r²SCAN run on extra Y atom in phosphosilicate glass with one P to eight Si, mean over cells' lowest sites (remark: not checked against measurements; the glass is a bond-switching model) finished: (1+/3+) CTL above the VBM = 1.50 eV, (0/1+) CTL above the VBM = 4.40 eV
HSE run on wurtzite GaN (space group P6₃mc), vacancy–Mn complex (v_{Ga}–Mn_{Ga}), in its lowest form at each charge (remark: the spin is unsure; not checked against measurements) finished: (1-/0) CTL above the VBM = 1.46 eV, pressure coefficient of ε(0/-1) − EV = -4 meV/GPa, pressure derivative of the (0/-1) level depth below the conduction-band minimum = 42 meV/GPa
DD-r2SCAN run on 4H-SiC (space group P63mc), S on C's site next to a vacancy of Si, on the hexagonal site of C and the quasi-cubic site of Si, net spin 1 μB at charge -1 and 0 μB at charge -2 finished: (2-/1-) CTL above the VBM = 2.43 eV, (2-/1-) CTL below the CBM = 1.07 eV
r²SCAN run on interstitial Ni in amorphous SiOCN containing 11% H, mean over cells' lowest sites (remark: not checked against measurements; the glass is a bond-switching model) finished: (1+/2+) CTL above the VBM = 0.54 eV, (0/1+) CTL above the VBM = 1.21 eV, (1-/0) CTL above the VBM = 3.65 eV